Computed values

* PbZrBa2O6 in P4/mmm: PBE (remark: doubtful) hole mass (harmonic mean over directions) 1.206 m_e